Within PBEsol, the CsCl-type cobalt monoaluminide(110) surface (8.1 Å thick layer) is found to have a density of electronic states g(E) within roughly 0.2 eV on either side of the Fermi level of 0.757 states/eV per atom.
Within PBE, LiBC5 [Amm2] is found to have a mean atomic volume of 9.3 Å3/atom.
Within PBE, the GeBi2S2Te2(10-11) surface [R-3m] (3.5 Å thick layer) is found to have a WF of 4.34 eV.
A (001) thin film of niobium monoboride (NbB) (thickness ≈ 8 Å, Mo substituted for the outermost Nb) was studied in LDA, where its WF equals 4.23 eV.
A neutral Hf vacancy (site 2 of 2) in GeHf3O8 [P-4m2] (24-atom cell) was studied in WC, where its net spin magnetization integrated over the cell equals 2 Bohr magnetons and its highest spin moment of any atom equals 0.351 Bohr magnetons.
ordered Hf0.25Zr0.25Ti0.5O2 [P2] was studied in HSE06 (remark: doubtful: it includes the strain energy of another functional's geometry), where its ΔE_mix vs. P2/c ZrTiO4 and P2/c HfTiO4 equals 0.183 meV atom⁻¹.
Within PET-MAD-S 1.6+D3(BJ) (machine-learned potential), In2Te5 [Cmc21] (remark: without LO-TO splitting) is found to have an ω_max(Γ) of 202 cm^-1.
As measured, Al (Fm-3m) has a mean surface energy of 0.98 J/m². Within PBEsol, the (10-11) surface of dhcp Al [P63/mmc] (7.8 Å film) (remark: doubtful: it includes the strain energy of another functional's geometry) is found to have an E_surf of 1.09 J/m2.